An In atom (bonded to 4 O; to 5 O without the defect; 1.59 Å from the defect) at an O vacancy with one H 3.8 Å away (charge -1; as H on metal; the missing O was bonded to 1 In, 1 Ga and 2 Zn; the metals nearest to the vacant site are Zn at 1.6 Å, In at 1.6 Å, Zn at 2.1 Å, Zn at 2.4 Å and Ga at 2.9 Å) in a-In–Ga–Zn–O with cation ratio In:Ga:Zn = 1:1:4 was studied in LAK on r2SCAN geometries (remark: such values missed their lab check, which had only other elements; a learned potential made the glass; it may ionize in a larger cell; metals trap two of the electrons, and in HSE06 such forms are almost never as stable as charge +1; the sign means little, as η is near 1), where its ¹¹⁵In NMR quadrupolar coupling parameter C_Q equals 207 MHz. Within DFT-r2SCAN, Co substituting for Si at the (211) twin boundary in C11b WSi2 (substituting for Si 2.5 Å from the boundary plane, one solute atom per 0.85 nm²) (remark: not checked against measurements; may not be fully relaxed) is found to have an energy change on moving the solute from a substitutional site in bulk WSi2 to the segregation site of -0.17 eV. Within PBEsol ΔSCF on r2SCAN geometries, a nearest-neighbor Ga(Si)–Mg(Si) pair in quartz (O2Si) [P3221, trigonal] (charge -1, atom: O with 1 O at 1.52 Å, 1 Ga at 1.97 Å and 1 Mg at 1.98 Å, 2.0 Å from the defect) (remark: such values missed their lab check; less sure, as charge may have moved towards the hole) is found to have a ΔBE(O 1s) vs. defect-free bulk of -0.15 eV. Within ωB97X-D3(BJ), the gas-phase ligand exchange CuCl + Si(CH3)3(N(CH3)2) → Cu(N(CH3)2) + SiCl(CH3)3 is found to have a new Cu–N bond length in the first product of 1.83 Å, a Cu–N Mayer bond order in the first product (new bond) of 0.94, a q_Hirshfeld(Cu) in product 1 of 0.36 e, a Si–Cl internuclear separation for the new bond in the second-listed product of 2.08 Å, a Mayer bond order of the new Si-Cl bond in the second product of 1.09 and a net charge on Si in the second product from Hirshfeld population analysis of 0.39 e. the reaction Ir(MeCp)(cod)* → Ir(cyclo[CCH2CH2CHCHCH2CH2CH])(MeCp)* + H* on Ir(211) precovered with 1.1 (MeCp) per nm² (1.82 nm² cell, cod: 1,5-cyclooctadiene) was studied in harmonic transition-state theory on r2SCAN+rVV10//rev-vdW-DF2 (remark: the same calculation in rev-vdW-DF2 missed its lab check on clean surfaces' barriers; an adsorbate's ring lies on the surface, and has nearly left its metal; may be too fast, as any rise to the separated fragments isn't counted), where its log10 of the rate constant of the forward reaction in s⁻¹ at 200 °C equals 12.9, its log10 of the rate constant of the forward reaction in s⁻¹ at 300 °C equals 12.9 and its log10 of the rate constant of the forward reaction in s⁻¹ at 400 °C equals 12.9. A nearest-neighbor Ge(Al)–Zn(Al) pair in α-Al2O3 [R-3c, rhombohedral] (charge -1, spin 1/2, about C3 symmetry, nucleus: O with 4 Al at 1.83 to 2.00 Å, 4.24 Å from the atom with the most spin, mean of 3 alike) was studied in DD-PBE0 on HSE06 geometries (remark: this charge is never the stable one), where its isotropic hyperfine parameter a for ¹⁷O equals -5.93 MHz, its ¹⁷O anisotropic HFCC A_aniso (A∥ = A_iso + 2A_aniso) equals -0.77 MHz, its ¹⁷O nuclear quadrupole coupling e²Qq/h equals 2.19 MHz and its integrated spin magnetization in the atom's Voronoi volume equals 0.005 electrons. Within LAK on r2SCAN geometries, an In atom (bonded to 6 O; 3.48 Å from the defect) at an O vacancy holding one H (charge +1; as H on metal; the missing O was bonded to 2 In and 2 Zn; nearest metals Zn at 1.9 Å, In at 2.1 Å, Zn at 2.6 Å, In at 3.0 Å and In at 3.6 Å) in amorphous InZnO_x (In/Zn = 1/1) (remark: such values missed their lab check, which had only other elements; a learned potential made the glass; the sign means little, as η is near 1) is found to have a ¹¹⁵In NMR quadrupolar coupling parameter C_Q of -110 MHz. A Ga atom (with a share of the trapped electrons; neighbours O at 1.86, 1.88 and 1.91 Å; nearest metal In at 2.76 Å; 1.31 Å from the defect) at an O vacancy with one H 3.9 Å away (charge -1; as H on metal; the missing O was bonded to 2 Ga and 1 Zn; the metals nearest to the vacant site are Ga at 1.3 Å, Ga at 2.1 Å, In at 2.1 Å, Ga at 3.3 Å and Ga at 3.4 Å) in a-In–Ga–Zn–O with cation ratio In:Ga:Zn = 1:2:1 was studied in DFT-r2SCAN (remark: not checked against measurements; a learned potential made the glass; metals trap two of the electrons, and in HSE06 such forms are almost never as stable as charge +1; without the cell's charged background, about 0.2 eV higher per unit of positive charge; with the core hole its sign may differ), where its initial-state Ga 1s core-level shift (CLS) from the mean Ga binding energy in the defect-free film equals 0.01 eV and its Ga 1s binding energy shift in the initial-state approximation, relative to the same atom without the defect equals 0.01 eV.